crystal & space group & system & theory & remark & result \\
\hline
MgO$_{10}$P$_{2}$Sb$_{2}$ & #1 & germanium at the phosphorus position (site 1 of 2), substitution level 1/6 & optB88-vdW & - & net spin moment of the cell 0.996 μB; largest spin moment on one atom 0.262 μB \\
LaTaO4 & Cmc21 & Gd substituting for La, 1 in 4 & LDA+U & - & net spin moment of the cell 7 μB; largest spin moment on one atom 6.859 μB \\
8H-silicon carbide & - & selenium at the carbon position (site 4 of 4), 12.5% Se-doped & TM & doubtful & net spin moment of the cell 0.169 μB; largest spin moment on one atom 0.071 μB \\
Hf$_{2}$O$_{9}$Pb$_{3}$Sn & #156 & nitrogen at the oxygen position (site 2 of 3), substitution level 1/18 & PBEsol+SOC & - & net spin moment of the cell 1.003 μB; largest spin moment on one atom 0.478 μB; largest orbital moment on one atom, in size 0.002 μB \\
CdMgSe$_{2}$ & #8 & silver at the cadmium position (site 2 of 2), substitution level 1/8 & BLYP+D3(BJ) & doubtful: the moment doesn't fit the electron count, so bands are partly filled on this k-mesh & net spin moment of the cell 0.855 μB; largest spin moment on one atom 0.172 μB \\
PtTl$_{2}$Cl$_{6}$ & Fm$\bar{3}$m & tellurium dopant on a chlorine site (Te$_{Cl}$), 1-in-24 replacement & GAM & - & net spin moment of the cell 1 μB; largest spin moment on one atom 0.414 μB \\
ferroelectric RDP & #43 & fluorine at the oxygen position (next to 1 H and 1 P), substitution level 1/16 & r²SCAN & doubtful & net spin moment of the cell 0.407 μB; largest spin moment on one atom 0.009 μB \\
Cs$_{2}$Sr$_{2}$AsBi & P4mm & substitutional Sn on the Bi site, 1-in-4 replacement & r²SCAN & - & net spin moment of the cell 1 μB; largest spin moment on one atom 0.439 μB \\
Bi$_{2}$FeAlO$_{6}$ & R-3 & substitutional Cd on the Fe site, 1-in-4 replacement & r²SCAN+rVV10 & not the ground state & net spin moment of the cell 14 μB; largest spin moment on one atom 3.826 μB \\
CaCsF$_{2}$H & #123 & strontium at the cesium position, substitution level 1/8 & LDA & doubtful & net spin moment of the cell 0.000 μB; largest spin moment on one atom 0.000 μB \\
AlBN$_{2}$ & #156 & silicon at the boron position, substitution level 1/9 & rSCAN & - & net spin moment of the cell 1 μB; largest spin moment on one atom 0.097 μB \\
MgZn7S5Se3 & P3m1 & P substituting for S (site 5 of 5), 1 in 15 & r²SCAN & doubtful & net spin moment of the cell 0.428 μB; largest spin moment on one atom 0.085 μB \\
2H-WTe2 & P63/mmc & Y substituting for W, 1 in 8 & HLE17 & doubtful & net spin moment of the cell 0.978 μB \\
BeCdHgS$_{3}$ & #156 & neutral sulfur-on-mercury antisite defect, 24-site supercell & GGA-PBEsol & - & net spin moment of the cell 1.998 μB; largest spin moment on one atom 0.576 μB \\
CoO$_{6}$ReSr$_{2}$ & #14 & neutral cobalt-on-strontium antisite defect, 40-site supercell & WC & not the ground state & net spin moment of the cell 11 μB; largest spin moment on one atom 2.382 μB \\
benitoite-type BaO$_{9}$Si$_{4}$ & - & bismuth at the silicon position (6-fold site), substitution level 1/8 & GGA-PBEsol & - & net spin moment of the cell 0.998 μB; largest spin moment on one atom 0.217 μB; median energy of the optical transitions 9.869 eV \\